We ran r2SCAN+rVV10 on Ag2GeSbTe4 (space group P2/m, monoclinic) and found that its reflectance at 450 nm is 71 %, its reflectance at 550 nm is 64 %, its reflectance at 633 nm is 58 % and its reflectance at 650 nm is 57 %.

When Ag(HF2)F3 (space group P-1, triclinic) is calculated with r2SCAN+rVV10, the average electron effective mass is 0.43 m₀.

We ran r2SCAN on CaRhZnGe2 (space group I-4m2, tetragonal) and found that its average net Bader charge per Ca atom is 1.41 e, its average net Bader charge per Rh atom is -0.72 e, its average net Bader charge per Zn atom is 0.24 e and its average net Bader charge per Ge atom is -0.46 e.

When Zr2FeRh (space group P4/mmm) is calculated with r2SCAN, the electronic density of states at the Fermi level N(EF) is 0.62 per eV per atom.

We ran r2SCAN on YOsH5 (space group Cmcm, orthorhombic) and found that its formation energy from the elements is -0.49 eV/atom.

We ran r2SCAN+rVV10 on C3H10BaNO9P3 (space group P-1, triclinic) and found that its formation energy from the elements is -1.33 eV/atom.

When La8In2Bi (space group C2/m, monoclinic) is calculated with r2SCAN, the elastic tensor component C44 is 22.1 GPa, the elastic tensor component C55 is 14.3 GPa, the elastic tensor component C66 is 22.8 GPa, the elastic tensor component C15 is -2.4 GPa, the elastic tensor component C25 is 1.4 GPa and the elastic tensor component C35 is -0.3 GPa.

When TiV14Cr (space group Cmmm, orthorhombic) is calculated with r2SCAN, the Vzz(Ti) is -1.48 ×10²¹ V/m², the EFG asymmetry (Ti) is 0.01, the Ti quadrupolar coupling magnitude is 8.83 MHz, the highest Ti NQR frequency is 1.89 MHz, the Vzz(Cr) is -0.25 ×10²¹ V/m² and the EFG asymmetry (Cr) is 0.14.

We ran r2SCAN on FrIF4 (space group I4/mcm) and found that its average electron effective mass is 0.98 m₀.

When TaNbAu4 (space group Cmmm, orthorhombic) is calculated with r2SCAN, the mean Bader atomic volume of tantalum is 14.3 Å³, the mean Bader atomic volume of niobium is 13.9 Å³ and the mean Bader atomic volume of gold is 19.1 Å³.

When Ba2YCu4O8 (space group Cmmm) is calculated with r2SCAN, the imaginary part of the interband dielectric function at 0.5 eV is 3.0, the imaginary part of the interband dielectric function at 0.75 eV is 1.5, the imaginary part of the interband dielectric function at 1 eV is 2.7, the imaginary part of the interband dielectric function at 1.25 eV is 10, the imaginary part of the interband dielectric function at 1.5 eV is 7.1 and the imaginary part of the interband dielectric function at 2 eV is 4.4.

When Rb2UF6 (space group Cmcm, orthorhombic) is calculated with r2SCAN+U, the F 2p orbital occupancy per atom is 5.6 and the F 2p-band center vs. VBM (occupied states) is -4.54 eV.